| crystal | symmetry | case | theory | remark | result |
|---|---|---|---|---|---|
| zinc-blende InP | F-43m | Be on In's site next to a vacancy of P, charge +2, atom: Be with 3 P at 2.14 Å, part of the defect | HSE06 ΔSCF on r2SCAN geometries | such values missed their lab check, which had only other elements; one k-point can split like atoms by about 0.3 eV | Be 1s binding energy minus that of beryllium substituting for indium in charge state -1 1.05 eV |
| h-BN | No. 194 | Be-O pair (BeB–ON), at the measured lattice, charge 0, atom: Be with 2 N at 1.53 Å and 1 O at 1.58 Å, part of the defect | HSE06 ΔSCF on r2SCAN geometries | such values missed their lab check, which had only other elements | Be 1s binding energy minus that of beryllium substituting for boron in charge state -1 2.52 eV |
| 4H-SiC | - | Be-S pair (BeSi–SC), 4H polytype, charge 0, on the C site with 4 Si at 1.89 Å and the Si site with 4 C at 1.89 to 1.90 Å, atom: Be with 3 C at 1.83 to 1.84 Å and 1 S at 2.12 Å, part of the defect | HSE06 ΔSCF on r2SCAN geometries | such values missed their lab check, which had only other elements | Be 1s binding energy minus that of beryllium substituting for silicon in charge state -2 1.18 eV |